DFT results

formula  space group  functional  Drude plasma frequency [eV]  r.m.s. Fermi speed [×10⁵ m/s]  bulk resistivity × electron mean free path [×10⁻¹⁶ Ω m²]  smallest principal plasma frequency [eV]  max. plasma freq. [eV]  ρλ along the most favorable axis [×10⁻¹⁶ Ω m²]
NbPdAu  Pnma  r²SCAN  4.89  5.46  12.0  3.16  6.33  7.87
Ta3MoZn8  P3m1  r²SCAN  3.18  3.90  20.0  2.77  3.86  13.6